Calculated properties

Cd3Zn2Se2Te3 (Imm2), (010)-oriented surface, 8.7 Å thick film | PBEsol | CBM depth below vacuum: 3.98 eV
Ni2AuZn (Pmmn), (100)-oriented surface, 8.5 Å thick film | GAM (remark: doubtful: the cells may differ in a second way, such as a distortion that only some of them made, so their differences needn't come from the stated change) | electronic density of states near the Fermi level (within about 0.2 eV): 0.977 states/eV per atom
Hf4Zr4C4N (C2/m) | r²SCAN | heat of formation: -1.05 eV/atom
Al3InO6 (C2/m) | HSEsol | me*: 0.39 m_e